Computed values

LaNi4As3 (P4/mmm) | DFT (r2SCAN) | worst-axis ρ0λ: 18.5 ×10⁻¹⁶ Ω m²
Ni5CuZn6 (Cmmm) | DFT (r2SCAN) | worst-axis ρ0λ: 11.7 ×10⁻¹⁶ Ω m²